tetragonal TaNbCo3Al3 (space group P4mm) was studied in DFT (PBEsol), where its DOS within ~0.4 eV of EF equals 0.825 states/eV per atom, its near-EF spin polarization equals 1.45 % and its max. atomic spin moment ms equals 0.142 Bohr magnetons.

monoclinic Ta8NbV5 (space group Pm) was studied in r2SCAN meta-GGA, where its DOS within ~0.4 eV of EF equals 1.386 states/eV per atom.

tetragonal La2Ni3AuAs4 (space group P-4m2) was studied in AM05, where its DOS within ~0.4 eV of EF equals 0.462 states/eV per atom.

orthorhombic NbNiPt (space group Pmmn) was studied in r2SCAN meta-GGA, where its DOS within ~0.4 eV of EF equals 0.633 states/eV per atom.

Within LDA (VWN), cubic V4MnMo3 (space group Im-3m) is found to have a DOS within ~0.4 eV of EF of 0.717 states/eV per atom.

Within rev-vdW-DF2, Ce substituting for Nb in 2H-NbS2 (space group P63/mmc) (5.56% Ce) (remark: doubtful: a reported test of magnetic order or of stability may not show what is said of it) is found to have a DOS within ~0.4 eV of EF of 0.706 states/eV per atom.

hexagonal SrAs (space group P-6m2) was studied in DFT (PBEsol), where its DOS within ~0.4 eV of EF equals 0.130 states/eV per atom.

A Hf-for-Y substitution in tetragonal YZnNiGe2 (space group I-4m2) (1 in 5) was studied in HSE06 hybrid DFT, where its DOS within ~0.4 eV of EF equals 0.177 states/eV per atom.

tetragonal Hf2Pd9Bi (space group P4/mmm) was studied in r2SCAN+SOC, where its DOS within ~0.4 eV of EF equals 0.298 states/eV per atom.

Within HSE06 hybrid DFT, a Ca-for-Au substitution (next to 10 Au and 2 Sn) in ζ′-Au5Sn (1 in 20) is found to have a DOS within ~0.4 eV of EF of 0.244 states/eV per atom.

orthorhombic Ti7VSi8 (space group Pmmm) was studied in vdW-DF-cx, where its DOS within ~0.4 eV of EF equals 0.647 states/eV per atom.

Ge substituting for Mo in cubic perovskite BaMoO3 (space group Pm-3m) (25% Ge) was studied in optB88-vdW, where its DOS within ~0.4 eV of EF equals 0.360 states/eV per atom.